compound & system & method & theoretical E_g (direct) [eV] & experiment \\
\hline
zinc-blende cadmium monosulfide & +1.5% uniaxial strain along [111], other dimensions held & GW (G₀W₀@HSE06) & 2.433 & unstrained CdS (sphalerite, F-43m): band gap 2.42 eV (298 K) \\